Task: estimate the DFT (PBEsol) result for La3RhIn4 [Im-3m] (remark: doubtful: the cell and its end members may not have kept one structure).
Answer: mixing enthalpy with respect to Pm-3m RhIn and Pm-3m LaIn 304.4 meV/atom